Computed values

| compound | method | energy of formation [eV/atom] |
|---|---|---|
| layered perovskite Na2La2Ti3O10 | r2SCAN | -3.29 |